We ran AM05 on Ta5Cu (Cmmm) and found that its density of electronic states g(E) within roughly 0.2 eV on either side of the Fermi level is 0.715 states/eV per atom.
We ran PET-OMAD-S (machine-learned potential) on In2Ga2AsSbP2 (Pm) (under 1 GPa) (remark: without LO-TO splitting) and found that its ω_max(Γ) is 356 1/cm.